Calculations on cadmium zirconate in R3c with vdW-DF2 yield an average volume per atom of 14 Å³/atom.
With PET-MAD-S 1.6+D3(BJ) (machine-learned potential), we obtain for Bi3SbTe6 in R3m an average volume per atom of 34 Å³/atom.
Calculations on Cd<sub>2</sub>MnS<sub>2</sub>Se in P3m1 with SevenNet-l3i5 (machine-learned potential) (remark: not the ground state) yield an average volume per atom of 26 Å³/atom.
With MACE-MPA-0 (machine-learned potential), we obtain for K<sub>2</sub>O<sub>2</sub>Pd in Immm an average volume per atom of 18 Å³/atom.